First-principles data

SrAlGeF (P4/nmm, tetragonal) was studied in r²SCAN, where its formation energy equals -1.9 eV atom⁻¹.
Within r²SCAN, Fe4Co3 (Cm) is found to have a formation energy of -0.1 eV atom⁻¹.
Zr<sub>4</sub>IrPt (P4/mcc, tetragonal) was studied in r²SCAN, where its formation energy equals -0.8 eV atom⁻¹.
Pd<sub>2</sub>CuAg (R-3m, rhombohedral) was studied in r²SCAN, where its formation energy equals -0.1 eV atom⁻¹.
Rb<sub>3</sub>AcV<sub>2</sub>O<sub>8</sub> (P-3m1, trigonal) was studied in r²SCAN, where its formation energy equals -2.8 eV atom⁻¹.
Within r²SCAN, Mn6FeSnN2 (P4/mmm) is found to have a formation energy of -0.3 eV atom⁻¹.
Within r²SCAN, Sr<sub>3</sub>Ni<sub>2</sub>Zn<sub>4</sub> (C2/m, monoclinic) is found to have a formation energy of -0.1 eV atom⁻¹.
Within r²SCAN, LiIr<sub>3</sub> (Imm2, orthorhombic) is found to have a formation energy of -0.2 eV atom⁻¹.
Within r²SCAN, CuAgZn<sub>2</sub> (I-4m2, tetragonal) is found to have a formation energy of 0.0 eV atom⁻¹.
Sc<sub>4</sub>NiRu<sub>2</sub>Zn (R-3m, rhombohedral) was studied in r²SCAN, where its formation energy equals -0.5 eV atom⁻¹.
Within r²SCAN, Ga<sub>27</sub>As<sub>26</sub>N (F-43m, cubic) is found to have a formation energy of -0.4 eV atom⁻¹.
Within r2SCAN+rVV10, Cs<sub>2</sub>KUSe<sub>4</sub> (P2/m, monoclinic) is found to have a formation energy of -1.5 eV atom⁻¹.